crystal; space group; functional; remark; net spin moment [μB per atom]
GdBrCl; P3m1, No. 156; r2SCAN+rVV10; -; 2.7
Y-Sn compound Y3Sn; I-4, No. 82; DFT (r2SCAN); -; 0.7
Ba2Rh3Pb; R-3m; DFT (r2SCAN); -; 0.0
V2FePt3; C2/m; DFT (r2SCAN); -; 0.0
CrB-type NiB; -; DFT (r2SCAN); -; 0.0
LiCo2O4; Fd-3m; r2SCAN+rVV10; -; 0.1
BaAs2O6; I4122, No. 98; DFT (r2SCAN); -; 0.0
indium iodide InI2; Pnna, No. 52; r2SCAN+rVV10; -; 0.0
lithium lutetium oxide LiLuO2; Fd-3m, No. 227; DFT (r2SCAN); -; 0.0
cesium strontium antimonide CsSrSb; P4/nmm, No. 129; DFT (PBE); -; 0.0
CsBe2(BO3)F2; R32, No. 155; hybrid DFT (HSE06); -; 0.0
K3GdF6; P21/m; r2SCAN+rVV10; the magnetic order is undecided; 0.7
calcium zinc arsenide CaZn2As2; P-3m1, No. 164; DFT (r2SCAN); -; 0.0
manganese fluoride MnF3; C2/c, No. 15; r2SCAN+U; -; 1.0
PbSiF6; Fm-3m, No. 225; DFT (r2SCAN); -; 0.0
Pu3Ru2Tl; P4/mmm; DFT (PBE); -; 1.5
potassium copper telluride KCu3Te2; C2/m, No. 12; DFT (PBE); -; 0.0
cesium lithium lutetium fluoride Cs2LiLuF6; Fm-3m, No. 225; r2SCAN0; -; 0.0
MnIrPt; I4mm; DFT (r2SCAN); -; 0.0
sodium palladium antimonide Na2PdSb2; Cmcm, No. 63; HSEsol; -; 0.0
Sr2Th3Pa2O13; R3m; DFT (r2SCAN); -; 0.0
CaSbO2Br; P21/m, No. 11; r2SCANh; -; 0.0
FeSi-type ReSi; -; DFT (PBE); -; 0.0
Li2Cu3MgO6; P-1; DFT (r2SCAN); -; 0.0
potassium gold phosphide K2AuP; Cmcm, No. 63; DFT (PBE); -; 0.0
copper zirconium sulfide CuZr2S4; Fd-3m, No. 227; r2SCAN+rVV10; -; 0.0
Fe2GeO4F; C2/c; r2SCAN+U; -; 0.0
manganese platinum oxide MnPtO3; R3c, No. 161; DFT (r2SCAN); -; 0.0
strontium titanium rhenium oxide Sr2TiReO6; P4/m, No. 83; r2SCAN+U; -; 0.0
Rb-In-Ga compound RbInGa2; C2, No. 5; DFT (r2SCAN); -; 0.0
sodium lithium aluminum fluoride NaLi2AlF6; R3, No. 146; r2SCAN+rVV10; -; 0.0
SrMg(SO4)2; C2/m, No. 12; DFT (PBE); -; 0.0